## cubic Cr$_3$Fe in Fm-3m
DFT (r2SCAN) results
remark: not the ground state; doubtful: it includes the strain energy of another functional's geometry
enthalpy of mixing ΔH$_{mix}$ with respect to pure Im-3m chromium and Im-3m iron: 175.3 meV atom⁻¹